Simulation summary

| crystal | system | functional | remark | result |
|---|---|---|---|---|
| the reaction CCN* → C2* + N* on Al-terminated RuAl(100) | - | optB88-vdW//rev-vdW-DF2 | the same calculation in rev-vdW-DF2 missed its lab check; a much lower path may exist | barrier height from the adsorbed reactant to the transition state 2.40 eV |
| methylated amorphous SiO2 as a model for SiOCH, with 2.8 Si–CH3 nm⁻² and 1.4 OH nm⁻² | reaction O-H* + TiBr4 → O-TiBr3* + HBr at a full inhibitor layer of (dimethylamino)trimethylsilane (bound by SiMe3(NMe2) + H* → SiC3H9* + C2H7N; 0.7 per nm²), simulation cell cross-section 1.45 nm² | r2SCAN+rVV10 | one patch of a glass that a learned potential made; the slab may have a lower form | Bader atomic charge of the O atom taking part in the reaction, at the transition state -1.41 e; Bader atomic charge of the H atom taking part in the reaction, at the transition state 0.43 e; Bader atomic charge of the Ti atom taking part in the reaction, at the transition state 1.98 e; Bader atomic charge of the Br atom taking part in the reaction, at the transition state -0.46 e |
| N-doped Σ17(530)[001] symmetric tilt grain boundary in bcc Mo | interstitial solute, N/A = 1.15 nm⁻² | LAK + Landauer transport | the same calculation in r2SCAN missed its lab check on pure metals' clean boundaries; may not be converged | ΔRA relative to the clean boundary 0.036 fΩ m²; RA 0.972 fΩ m²; mean reflection coefficient for electrons 52.9 %; G/A (Landauer) 0.5440 ×10¹⁵ S/m² |
| amorphous InGaZnO4 of low density (5.24 g/cm³) | O atom (bonded to 1 In and 3 Zn at 1.92 to 2.17 Å), defect-free, quenched sample 5 | HSE06 on r2SCAN geometries | such values missed their lab check; a learned potential made the glass | ¹⁷O QCC (C_Q) -2.37 MHz |